At the DFT-PBEsol level, Si3Ge2Sn in P3m1 shows an electronic DOS in a window of about ±0.2 eV centered on the Fermi energy of 0.104 states/eV per atom, a Hill shear modulus of 42.24 GPa, a Hill-averaged Young's modulus of 105.9 GPa, a C11 of 127.8 GPa, a C12 of 45.73 GPa and a C13 of 35.72 GPa.
At the evGW0@r2SCAN level, Al3PAsSb in C222 shows a calculated minimum direct band gap of 1.688 eV.
At the DFT-PBEsol level, Ta2Li in P2_1/m (at 20 gigapascals) shows a V/N of 14.5 Å³ per atom.
According to DFT-r2SCAN, Ti2AlCu in P4/mmm (with the lattice vectors of Ti2AlAg) has a lowest zone-centre optic mode frequency (negative when imaginary) of 143.0 cm^-1.